{"formula": "ordered K0.5Li0.5I0.5Br0.5", "sg": "P3m1", "xc": "r2SCAN+rVV10", "effective mass of electrons [mₑ]": 0.38}
{"formula": "SrZnOS", "sg": "Cmc21", "xc": "HSE", "calculated minimum direct energy gap [eV]": 3.80, "calculated E_g (with SOC) [eV]": 3.79}